First-principles data

According to a mean-field microkinetic model on RPBE//rev-vdW-DF2 (worse than guessing on published processes), Ir growth on Ir(111) by thermal ALD, half-cycle A: Ir(CH₂CHCH₂)₃, half-cycle B: HCHO (doses: 10 Pa for 2 s then 100 Pa for 10 s, with 5 s purges) (remark: this model missed its lab check; the precursor already loosens a ligand as it lands; the model has no sink for the precursor's carbon, so any that stays limits growth; no growth of Ir; that may be false, as this functional puts deposition too far uphill) has a net Ir atom uptake per ALD cycle at 200 °C of 0.00 atoms/nm², a net Ir atom uptake per ALD cycle at 300 °C of 0.00 atoms/nm² and a net Ir atom uptake per ALD cycle at 400 °C of 0.00 atoms/nm².